First-principles data

With DFT (r2SCAN), we obtain for Y3Pt (Pnma, orthorhombic) a log moment slope with log volume of 1.20 and a hydrostatic bulk modulus of 55.8 GPa. With r²SCAN+U, we obtain for Na2FeIrO6 (Cm) a log moment slope with log volume of 0.25 and a hydrostatic bulk modulus of 135 GPa. Calculations on Cu3CdFe4O12 (Im-3, cubic) with r²SCAN+U yield a log moment slope with log volume of 0.19 and a hydrostatic bulk modulus of 203 GPa. With DFT (r2SCAN), we obtain for Mn2Ni3Rh3 (Pmmm) a log moment slope with log volume of 0.83 and a hydrostatic bulk modulus of 195 GPa.